O interstitial in amorphous In-Ga-Zn-O (In:Ga:Zn = 2:1:2), at a site where it rests at charge 0 as a peroxide ion, with O bonded to Ga at 1.97 Å, In at 2.24 Å, and O bonded to Zn at 1.98 Å, Zn at 2.00 Å, Zn at 2.43 Å by HISS (remark: a learned potential made the glass; not checked against measurements, and a related check on crystals missed; a single hole may be bound too weakly; one site in one model; a lower form exists; includes a lasting rearrangement of the glass) → effective correlation energy U -0.95 eV